DFT results

## Si(100)-p(2×2) (clean, buckled dimers), band of the N-C stretch of CH3 bonded to N (mixed with the rock of CH3 bonded to N; N-C stretch of CH2 bonded to C and N; the higher in wavenumber of 2 such; one mode per cell) at the reacting site after the step Hf(NEtMe)4 → Hf(NEtMe)3* + NEtMe*, in-plane cell area of 1.2 nm²
rev-vdW-DF2 results
remark: the product may have lower forms
ν̃_harm: 1144 cm⁻¹

## the gas-phase dissociative electron attachment e⁻ + OsO2F → OsOF + O⁻
ωB97M-V//ωB97X-D3(BJ) results
remark: not checked against measurements; unsure, as CCSD(T) disagrees
0 K thermochemical threshold energy: 4.31 eV

## reaction CF$_{3}$CN(g) + e⁻ → CF$_{3}$⁺(g) + CN(g) + 2e⁻, parent molecule: trifluoroacetonitrile
CCSD(T)//ωB97X-D3(BJ) results
0 K thermochemical threshold energy: 13.85 eV

## β-ZrF4(100), reaction ZrI2* + F* + HI(g) → ZrI3* + HF(g) at a top Zr atom (originally bonded to 6 F), 1.54 nm² cell
RPBE//r2SCAN+rVV10 results
remark: not checked against measurements
ΔE$_{uptake}$ of the ligand: 1.65 eV

## electron-impact ion-pair formation from gas-phase CF$_{2}$ClBr giving CF$_{2}$Br⁺ and Cl⁻
B2GP-PLYP-D3(BJ)//ωB97X-D3(BJ) results
remark: not checked against measurements
0 K thermochemical threshold energy: 8.16 eV

## an antiparallel bilayer of PtSe2 in AbC AcB stacking, at -2% biaxial strain, sites lettered from the bottom, anions in capitals
HSE06 on r2SCAN+rVV10 geometries results
remark: not checked against measurements
theoretical electronic band gap: 1.38 eV

## AlClF$_{2}$/γ-TiAl(110) (Al-terminated)
optB88-vdW//rev-vdW-DF2 results
remark: the same calculation in rev-vdW-DF2 missed its lab check on binding energies
G$_{ads}$ (harmonic), 10 Pa, 200 °C: -0.93 eV
G$_{ads}$ (harmonic), 10 Pa, 300 °C: -0.66 eV
G$_{ads}$ (harmonic), 10 Pa, 400 °C: -0.40 eV

## Mo in Im-3m, kink in the step along [001] on the (110) surface, unreconstructed, from the vicinal (10 5 -1) surface with kinks 7.8 Å apart and terraces 6.6 Å wide
PBEsol results
E$_{kink}$(unrelaxed) − E$_{kink}$(relaxed): 47 meV
number of extra broken bonds per kink relative to the straight step (3.25 Å cutoff): 1

## β-Si3N4(0001) with 6.0 NH2 and 6.0 NH per nm², C atom (in C6O6W; bonded to O and W, and to N of the surface) of reacted W(CO)6 (turned into C6H2NO6W (with NH2 from the slab, on Si)), coverage 0.67 per nm²
r2SCAN on r2SCAN+rVV10 geometries results
remark: other products may be lower
C Bader charge (ground state): 1.07 e

## interstitially incorporated O$_{2}$ molecule in amorphous InGaZnO$_{4}$ prepared by melt quenching at 3 K/ps, cavity-adjacent site, triplet η¹-O$_{2}$ on In when q = 0, r(In–O) = 2.58 Å, terminal O not metal-coordinated
HSE06 results
remark: a learned potential made the glass; not checked against measurements, and a related check on crystals missed; one site in one model
(0/2−) thermodynamic transition level below the conduction band edge: 0.81 eV
(0/−) thermodynamic transition level below the conduction band edge: 0.96 eV
(−/2−) thermodynamic transition level below the conduction band edge: 0.66 eV

## rhombohedral AlF$_{3}$, magnesium-for-aluminum substitution (Mg$_{Al}$), growth conditions chosen to minimise the dopant's formation energy, chemical potentials of -9.34 eV (Mg) and -12.23 eV (Al) referenced to the elements
r2SCAN with HSE06 band edges + a polaron self-interaction correction results
remark: not checked against measurements
defect formation energy at the valence band maximum (q = 0): 1.10 eV

## displacement of one H$_{2}$O from [Fe(CN)(H$_{2}$O)$_{5}$]²⁺(aq) by CN⁻(aq) to form [Fe(CN)$_{2}$(H$_{2}$O)$_{4}$]⁺(aq), ligand, in any protonation state: cyanide
PBE0-D3(BJ)/SMD//B3LYP-D4 with 12 explicit outer waters results
remark: the same calculation in ωB97M-V/SMD missed its lab check; the method's mean absolute error on like measurements is 2.2 log units; a structure keeps a stray imaginary mode
log K for binding at 25 °C: 5.8